AgGaNBr(112̄0) slab (space group #160), 8.3 Å slab; GGA-PBEsol; mean distance to the nearest neighbour: 2.082 Å; distance between the film's outermost nuclei: 9.955 Å; shortest distance between two atoms: 1.854 Å
CoNiGeSi(100) slab (space group #4), 9.0 Å slab; GGA-PBEsol; mean distance to the nearest neighbour: 2.319 Å; distance between the film's outermost nuclei: 7.787 Å; shortest distance between two atoms: 2.269 Å
TaNO (space group C2/m), (001) surface, 6.4 Å film; GGA-PBEsol; mean distance to the nearest neighbour: 1.931 Å; distance between the film's outermost nuclei: 4.717 Å; shortest distance between two atoms: 1.870 Å
α-lithium oxide(111) slab, 21.4 Å slab; GGA-PBE; mean distance to the nearest neighbour: 2.001 Å; distance between the film's outermost nuclei: 19.99 Å; shortest distance between two atoms: 1.988 Å
CaAg2P2 (space group I4/mmm), (100) surface, 4.2 Å film; GGA-PBE; mean distance to the nearest neighbour: 2.520 Å; distance between the film's outermost nuclei: 2.178 Å; shortest distance between two atoms: 2.317 Å
NbSSe (space group #156), two-dimensional crystal, 4 monolayers; PBE+D3(BJ); mean distance to the nearest neighbour: 2.512 Å; height between the outermost atoms: 21.02 Å; mean spacing of the layers: 5.923 Å
Pt2GeSi (space group Pmc21), (010) surface, 6.1 Å film; GGA-PBE; mean distance to the nearest neighbour: 2.388 Å; distance between the film's outermost nuclei: 4.513 Å; shortest distance between two atoms: 2.331 Å
B20 nickel monosilicide(001) slab, 11.2 Å slab; r²SCAN; mean distance to the nearest neighbour: 2.309 Å; distance between the film's outermost nuclei: 9.858 Å; shortest distance between two atoms: 2.250 Å
ordered InP₀.₈As₀.₂(100) slab (space group #44), 4.2 Å slab; GGA-PBE; mean distance to the nearest neighbour: 2.525 Å; distance between the film's outermost nuclei: 3.016 Å; shortest distance between two atoms: 2.510 Å
barium metatantalate (BaTa₂O₆) (space group #55), (100) surface plane, 12.2 Å slab; GGA-PBEsol; mean distance to the nearest neighbour: 2.004 Å; distance between the film's outermost nuclei: 11.39 Å; shortest distance between two atoms: 1.822 Å
TaInSe₂(112̄0) slab (space group #187), 5.1 Å slab; GGA-PBEsol; mean distance to the nearest neighbour: 2.644 Å; distance between the film's outermost nuclei: 3.816 Å; shortest distance between two atoms: 2.495 Å
wurtzite cadmium sulfide(101̄0) slab, 3.6 Å slab; r²SCAN; mean distance to the nearest neighbour: 2.460 Å; distance between the film's outermost nuclei: 1.707 Å; shortest distance between two atoms: 2.460 Å